When S substituting for N (site 4 of 4) in alpha-Si3N4 (space group P31c) (1 in 16) is calculated with PBEsol (remark: doubtful: the moment doesn't fit the electron count, so bands are partly filled on this k-mesh), the cell spin magnetic moment is 0.722 μ_B and the largest on-site spin moment is 0.051 μ_B.
When a neutral Be vacancy in AuBe (space group P213) (32-atom cell) is calculated with PBEsol, the average outward relaxation of the first-neighbor shell around the defect is -0.012 Å and the largest host-atom relaxation distance is 0.047 Å.
When a (10-10)-oriented film of F6K2Rh (about 10 Å thick) is calculated with AM05, the net magnetic moment μ is 0.11 μ_B/atom.
We ran PET-OMat-S (machine-learned potential) on a silver substitutional on gold in rhombohedral AuPd (space group R-3m, #166) (under -0.5% of biaxial strain in the (0001) plane ({111} on the underlying cubic axes), 1 in 16) and found that its substitution energy is -0.05 eV.